First-principles data

r2SCAN predicts that the (100) surface of half-Heusler ScAuSn (space group F-43m) (remark: may be polar) has a surface energy of 1.52 J/m2.
r2SCAN predicts that ScRu4Sn3 (space group I4/mmm) has a resistivity at 300 K of a square wire 8 nm wide in r2SCAN of 23.8 μΩ cm.
r2SCAN, harmonic gives Sc6TeO12 (space group R-3, #148) a lowest optical phonon at Γ (negative if imaginary) by r2SCAN of 154 cm⁻¹, a highest phonon at Γ without the LO shift by r2SCAN of 756 cm⁻¹, a lowest phonon among the waves that double the cell (negative if imaginary) by r2SCAN of 81 cm⁻¹, a most imaginary phonon (negative, or 0 if there is none) by r2SCAN of 0 cm⁻¹, a top of the phonon spectrum by r2SCAN of 767 cm⁻¹ and a mean phonon frequency by r2SCAN of 387 cm⁻¹.
r2SCAN+rVV10 gives Th4SiAs3 (space group P2/c, #13) a density of 9.04 g/cm³, an energy above competing phases of -1 meV/atom, a cohesive energy of 6.30 eV/atom and a states at Fermi level of 0.54 per eV per atom.